DFT results

| crystal | system | functional | remark | result |
|---|---|---|---|---|
| bare W(110) slab | reaction C4H9S* + H2O → BuSH + OH* at a full inhibitor layer of butanethiol (bound by BuSH → C4H9S* + ½ H2; 6.1 per nm²), slab cell with a surface area of 1.48 nm² | optB88-vdW//r2SCAN+rVV10 | r2SCAN+rVV10 missed its lab check on layers' densities and losses | transition-state energy relative to the separated reactants 0.39 eV; adsorbed-product state energy with respect to the isolated reactants 0.20 eV; ΔEr for non-interacting reactants going to non-interacting products 1.49 eV; by-product desorption energy 1.30 eV |
| bare Ru(0001) slab | reaction Hf(NMe2)4 → Hf(NMe2)3* + NMe2* (Hf(NMe2)4 = tetrakis(dimethylamido)hafnium) at a full inhibitor layer of 1-hexene (bound by BuCHCH2 → C6H11* + ½ H2; 4.4 per nm²), less one molecule per cell,, slab cell with a surface area of 1.57 nm² | rev-vdW-DF2//r2SCAN+rVV10 | not checked against measurements; a structure isn't fully relaxed; from a constrained structure, not a true saddle; the inhibitors move aside, over an unknown barrier | transition-state energy relative to the separated reactants 1.93 eV; activation barrier relative to the adsorbed state 2.80 eV; ΔETS, inhibited minus uninhibited surface, each at its best site 4.49 eV |
| bare Cu(111) slab | reaction Ru(tmm)(CO)3 → Ru(tmm)(CO)2* + CO* (Ru(tmm)(CO)3 = tricarbonyl(trimethylenemethane)ruthenium) at a full inhibitor layer of butanoic acid (bound by nPrCOOH → C4H7O2* + ½ H2; 6.1 per nm²), slab cell with a surface area of 1.48 nm² | rev-vdW-DF2//r2SCAN+rVV10 | not checked against measurements; a higher saddle may lie on the way; a surface atom is drawn up, over an unknown barrier; an unconfirmed saddle; the inhibitors move aside, over an unknown barrier | transition-state energy relative to the separated reactants 2.59 eV; activation barrier relative to the adsorbed state 2.92 eV; ΔETS, inhibited minus uninhibited surface, each at its best site 2.64 eV |
| surface-hydroxylated (-111)-oriented monoclinic HfO2 carrying 2.3 terminally bound and 2.3 bridged OH per nm² | reaction O-H* + MoF6 → O-MoF5* + HF (with that O pulled off the surface), slab cell with a surface area of 1.31 nm² | ωB97M-V//r2SCAN+rVV10 | r2SCAN+rVV10 missed its lab check on barriers; a lower path may exist | transition-state energy relative to the separated reactants -1.89 eV |
| clean TiN(100) surface | reaction Mo(CO)6 → Mo(CO)5* + CO* at a full inhibitor layer of CF3COOH (bound by CF3COOH → C2O2F3* + ½ H2; 5.6 per nm²), less one molecule per cell,, slab cell with a surface area of 1.78 nm² | optB88-vdW//r2SCAN+rVV10 | not checked against measurements; from a constrained structure, not a true saddle | transition-state energy relative to the separated reactants 0.22 eV; activation barrier relative to the adsorbed state 1.10 eV; ΔETS, inhibited minus uninhibited surface, each at its best site 1.03 eV |